Calculations on vacancy-ordered double perovskite cesium tellurium bromide (temperature: 600, bands: hse06, doping: 21) with Boltzmann transport with scattering in proportion to the density of states (r2SCAN's bands fitted to HSE06's, with spin-orbit coupling) yield a Seebeck coefficient with 10²¹ electrons per cm³ at 600 K, with scattering in proportion to the density of states of -2 μV/K and a Seebeck coefficient with 10²¹ holes per cm³ at 600 K, with scattering in proportion to the density of states of 154 μV/K.
With Boltzmann transport with scattering in proportion to the density of states (r2SCAN's bands fitted to HSE06's, with spin-orbit coupling), we obtain for AgP₃Se₆ (space group #5) a Seebeck coefficient with 10²¹ electrons per cm³ at 600 K, with scattering in proportion to the density of states of -13 μV/K and a Seebeck coefficient with 10²¹ holes per cm³ at 600 K, with scattering in proportion to the density of states of -8 μV/K.
Calculations on Li₃N (lithium nitride) (space group #191) with Boltzmann transport with scattering in proportion to the density of states (r2SCAN's bands fitted to HSE06's, with spin-orbit coupling) yield a Seebeck coefficient with 10²¹ electrons per cm³ at 600 K, with scattering in proportion to the density of states of -35 μV/K and a Seebeck coefficient with 10²¹ holes per cm³ at 600 K, with scattering in proportion to the density of states of 97 μV/K.
Calculations on 2H-copper aluminum oxide (temperature: 600, bands: hse06, doping: 21) with Boltzmann transport with scattering in proportion to the density of states (r2SCAN's bands fitted to HSE06's, with spin-orbit coupling) yield a Seebeck coefficient with 10²¹ electrons per cm³ at 600 K, with scattering in proportion to the density of states of -8 μV/K and a Seebeck coefficient with 10²¹ holes per cm³ at 600 K, with scattering in proportion to the density of states of 317 μV/K.
With Boltzmann transport with scattering in proportion to the density of states (r2SCAN's bands fitted to HSE06's, with spin-orbit coupling), we obtain for delafossite CuCoO2 (space group R-3m) (temperature: 600, bands: hse06, doping: 21) a Seebeck coefficient with 10²¹ electrons per cm³ at 600 K, with scattering in proportion to the density of states of -97 μV/K and a Seebeck coefficient with 10²¹ holes per cm³ at 600 K, with scattering in proportion to the density of states of 342 μV/K.
With Boltzmann transport with scattering in proportion to the density of states (r2SCAN's bands fitted to HSE06's, with spin-orbit coupling), we obtain for As₂S₃ (arsenic trisulfide) (space group #62) (temperature: 600, bands: hse06, doping: 21) a Seebeck coefficient with 10²¹ electrons per cm³ at 600 K, with scattering in proportion to the density of states of -26 μV/K and a Seebeck coefficient with 10²¹ holes per cm³ at 600 K, with scattering in proportion to the density of states of 163 μV/K.
Calculations on Ca₂FePdH₆ (space group #225) (temperature: 600, bands: hse06, doping: 21) with Boltzmann transport with scattering in proportion to the density of states (r2SCAN's bands fitted to HSE06's, with spin-orbit coupling) yield a Seebeck coefficient with 10²¹ electrons per cm³ at 600 K, with scattering in proportion to the density of states of -90 μV/K and a Seebeck coefficient with 10²¹ holes per cm³ at 600 K, with scattering in proportion to the density of states of 208 μV/K.
With Boltzmann transport with scattering in proportion to the density of states (r2SCAN's bands fitted to HSE06's, with spin-orbit coupling), we obtain for Cu₃VO₄ (copper(I) vanadate) (space group #121) (temperature: 600, bands: hse06, doping: 21) a Seebeck coefficient with 10²¹ electrons per cm³ at 600 K, with scattering in proportion to the density of states of 12 μV/K and a Seebeck coefficient with 10²¹ holes per cm³ at 600 K, with scattering in proportion to the density of states of 136 μV/K.
With Boltzmann transport with scattering in proportion to the density of states (r2SCAN's bands fitted to HSE06's, with spin-orbit coupling), we obtain for Cd₂Ni₃O₈ (space group #12) (temperature: 600, bands: hse06, doping: 21) a Seebeck coefficient with 10²¹ electrons per cm³ at 600 K, with scattering in proportion to the density of states of -136 μV/K and a Seebeck coefficient with 10²¹ holes per cm³ at 600 K, with scattering in proportion to the density of states of 148 μV/K.
Calculations on Ca₃PbTe₄ (space group #47) with Boltzmann transport with scattering in proportion to the density of states (r2SCAN's bands fitted to HSE06's, with spin-orbit coupling) yield a Seebeck coefficient with 10²¹ electrons per cm³ at 600 K, with scattering in proportion to the density of states of -46 μV/K and a Seebeck coefficient with 10²¹ holes per cm³ at 600 K, with scattering in proportion to the density of states of 33 μV/K.
Calculations on AgCu₃O₂ (space group #214) (temperature: 600, bands: hse06, doping: 21) with Boltzmann transport with scattering in proportion to the density of states (r2SCAN's bands fitted to HSE06's, with spin-orbit coupling) yield a Seebeck coefficient with 10²¹ electrons per cm³ at 600 K, with scattering in proportion to the density of states of -30 μV/K and a Seebeck coefficient with 10²¹ holes per cm³ at 600 K, with scattering in proportion to the density of states of 34 μV/K.
Calculations on BaSr₂PbTe₄ (space group #47) (temperature: 600, bands: hse06, doping: 21) with Boltzmann transport with scattering in proportion to the density of states (r2SCAN's bands fitted to HSE06's, with spin-orbit coupling) yield a Seebeck coefficient with 10²¹ electrons per cm³ at 600 K, with scattering in proportion to the density of states of -46 μV/K and a Seebeck coefficient with 10²¹ holes per cm³ at 600 K, with scattering in proportion to the density of states of 95 μV/K.
Calculations on RaBa2PbTe4 (space group Cmmm) (temperature: 600, bands: hse06, doping: 21) with Boltzmann transport with scattering in proportion to the density of states (r2SCAN's bands fitted to HSE06's, with spin-orbit coupling) yield a Seebeck coefficient with 10²¹ electrons per cm³ at 600 K, with scattering in proportion to the density of states of -11 μV/K and a Seebeck coefficient with 10²¹ holes per cm³ at 600 K, with scattering in proportion to the density of states of 13 μV/K.
Calculations on CsLaTe₂ (space group #166) (temperature: 600, bands: hse06, doping: 21) with Boltzmann transport with scattering in proportion to the density of states (r2SCAN's bands fitted to HSE06's, with spin-orbit coupling) yield a Seebeck coefficient with 10²¹ electrons per cm³ at 600 K, with scattering in proportion to the density of states of -34 μV/K and a Seebeck coefficient with 10²¹ holes per cm³ at 600 K, with scattering in proportion to the density of states of 0.0 μV/K.
Calculations on KHf₂SbS₆ (space group #12) (temperature: 600, bands: hse06, doping: 21) with Boltzmann transport with scattering in proportion to the density of states (r2SCAN's bands fitted to HSE06's, with spin-orbit coupling) yield a Seebeck coefficient with 10²¹ electrons per cm³ at 600 K, with scattering in proportion to the density of states of -135 μV/K and a Seebeck coefficient with 10²¹ holes per cm³ at 600 K, with scattering in proportion to the density of states of 143 μV/K.
Calculations on RaSr₂PbTe₄ (space group #65) (temperature: 600, doping: 21) with scattering in proportion to the density of states in r2SCAN with spin-orbit coupling yield a Seebeck coefficient with 10²¹ electrons per cm³ at 600 K, with scattering in proportion to the density of states of -20 μV/K and a Seebeck coefficient with 10²¹ holes per cm³ at 600 K, with scattering in proportion to the density of states of 119 μV/K.